Computed values

| compound | symmetry | case | theory | remark | ²⁹Si principal hyperfine coupling constant (smallest in magnitude) [MHz] | median-magnitude eigenvalue of A(²⁹Si) [MHz] | largest-magnitude principal value of the ²⁹Si hyperfine tensor [MHz] |
|---|---|---|---|---|---|---|---|
| diamond cubic Si | Fd-3m | As on Si's site next to Pt on Si's site, charge 0, spin 1/2, about Cs symmetry, nucleus: Si with 4 Si at 2.35 to 2.36 Å, 5.95 Å from the atom with the most spin, mean of 2 alike | HSE06 hybrid DFT | the isotropic part lacks core polarization | -25.8 | -26.5 | -39.3 |